First-principles data

r2SCAN gives the Nb$_{\mathrm{Hf}}$–N$_{\mathrm{i}}$ pair in monoclinic HfO$_2$ (charge 0, on the O site with 3 Hf at 2.04 to 2.14 Å, atom: O with 1 N at 1.47 Å, 1 Nb at 2.01 Å and 2 Hf at 2.18 to 2.68 Å, part of the defect) a ground-state q$_{Bader}$(O) of -0.80 e. r2SCAN predicts that an unsupported nanowire of diameter 0.6 nm with its axis along [110], made of cubic TaC [Fm$\bar{3}$m, #225] (8 atoms per unit cell, composition Ta$_4$C$_4$) has a fraction of bulk bonds broken in the ideal cut (bond cutoff 2.68 Å) of 33 % and a fraction of undercoordinated atoms in the ideal bulk-cut structure of 100 %. r2SCAN predicts that In diffusion along the symmetric tilt grain boundary of hcp Ru with boundary plane (11$\bar{2}$2) and tilt axis [1$\bar{1}$00] (remark: this method missed its lab check) has an E$_{seg}$ relative to the most stable bulk Ru site (negative = bound) of -0.59 eV. B3LYP-D4/C-PCM predicts that W–O bond cleavage in WO$_2$(OH)-OWO$_2$OH (a cluster model of WO$_3$) by H$_3$PO$_4$ in aqueous solution (plus 6 explicit H2O, etchant conc. 1 M, route beginning with attachment of the incoming group to the metal) (remark: this method missed its lab check; the vibrations don't confirm a saddle; the metal has fewer neighbors than in many solids, so may react far more easily than its film; the metal may hold too few waters; ωB97M-V's barriers on metals are below measured ones; forms with a further bridge, which can be much lower, were left out) has a free energy difference at 25 °C between the two points that fix the ωB97M-V barrier (upper minus lower) of 39.0 kJ/mol. r2SCAN+rVV10 gives a shorted capacitor of tetragonal (P4mm) BaTiO3 (001) between Al(001) electrodes (16 cation planes thick, ending in TiO2 below and BaO above, fcc Al strained to fit the film, started as one domain, polarized toward the top interface, polarity named as it started) (remark: the same calculation in HSE06 missed its lab check; the film split into two opposed domains, so its polarization and field are only means; an electrode reconstructed; carriers spilled into the film in r2SCAN+rVV10, so barriers and fields reflect a pinned band edge, not the interface; rough, as the potential in the film isn't linear) an electron injection barrier at the electrode from which the polarization points away of -0.20 eV, a Schottky barrier for electrons Φ$_{Bn}$ (P toward the contact) of -0.58 eV, a hole barrier height for polarization directed away from the interface of 2.35 eV and a hole injection barrier at the electrode to which the polarization points of 2.73 eV. HSE06 on r2SCAN geometries predicts that an extra Y atom in organosilicate glass (SiCOH) with CH$_2$ as a quarter of its bridges (+3 charge state, Fermi level at the middle of the gap, averaged over supercells using the most stable site in each) (remark: not checked against measurements; the glass is a bond-switching model) has a formation energy with μ_Y set to the energy of an isolated Y atom of -1.82 eV. ωB97M-V/SMD//B3LYP-D4 gives the second transition state in the aqueous cleavage of the Si-O bond of Si(OSiH3)2(O⁻)-OSiH3 (a cluster model of SiO2 in an alkali) by OH⁻ (3 further explicit waters, etchant at 1 mol/L, associative path; at this point: Si-O breaks) (remark: continuum solvation is poor at so high a charge) a Si(central)–O(leaving) Wiberg index of 0.25, an IAO atomic charge at the Si centre of 1.82 e and an IAO charge on the leaving O of -1.04 e. HSE06 gives the Te$_{\mathrm{Si}}$–F$_{\mathrm{i}}$ pair in diamond cubic Si (charge 0, spin 1/2, about C3v symmetry, nucleus: Si with 4 Si at 2.35 to 2.36 Å, 5.78 Å from the atom with the most spin, mean of 3 alike) (remark: the cell is far too small for this state; sensitive to the k-mesh) a local spin population from Voronoi analysis of 0.004 electrons and a s-projected spin magnetization within the atom's PAW sphere of 0.003 electrons. DD-r2SCAN predicts that the C$_{\mathrm{O}}$–V$_{\mathrm{O}}$ pair in beta-Ga$_2$O$_3$ [C2/m, #12] (O sites with 3 Ga ligands, mean bond length 1.91 Å, and 4 Ga ligands, mean bond length 2.01 Å, net spin moment 0 μB when the charge is +2 and 1 μB when it is +1, metastable geometry at charge +2) (remark: one charge is never the lowest (negative U); the host also self-traps holes; such barriers missed their lab check, and real ones can be far lower) has a classical barrier for hole capture at charge state +1 (configuration-coordinate diagram) of 0.55 eV and a non-radiative hole-capture barrier by Marcus theory, starting from charge state +1 of 0.49 eV. self-consistent HSE06 on r2SCAN+rVV10 geometries gives a shorted MFM capacitor with a Pca21 Hf$_{0.5}$Zr$_{0.5}$O$_2$(001) ferroelectric layer and SrVO$_3$(001) electrodes (SrO termination) (8 cation planes thick, ordered alloy, cubic perovskite SrVO3 strained to fit the film, abrupt single-domain model, polarization counted from cubic fluorite) (remark: the same calculation in HSE06 missed its lab check; the electrode is strained by up to 6.8%; sensitive to spin; a hybrid is unreliable in the metal) an electron injection barrier at the electrode from which the polarization points away of 1.75 eV, a Schottky barrier for electrons Φ$_{Bn}$ (P toward the contact) of 2.67 eV, a hole barrier height for polarization directed away from the interface of 4.02 eV and a hole injection barrier at the electrode to which the polarization points of 3.11 eV. DD-RSH-CAM predicts that Li on Pb's site in tetragonal PbTiO3 [P4mm] has a distance between Li and its nearest neighbor O in the +1 charge state of 2.00 Å, an off-center distance of the Li dopant, charge state +1 of 0.97 Å, a distance between Li and its nearest neighbor O in the -1 charge state of 2.00 Å and an off-center distance of the Li dopant, charge state -1 of 0.98 Å. LAK on r2SCAN geometries predicts that a Ga atom (bonded to 4 O; 3.21 Å from the defect) at an O vacancy holding one H (charge -1; as H on metal; the missing O was bonded to 3 Ga; nearest metals Ga at 1.5 Å, Ga at 1.5 Å, Ga at 1.8 Å, Ga at 3.3 Å and Ga at 3.5 Å) in amorphous Ga-Zn oxide (Ga:Zn = 5:1) (remark: such values missed their lab check; a learned potential made the glass; metals trap two of the electrons) has a C_Q (e²qQ/h) of ⁷¹Ga of 13.1 MHz.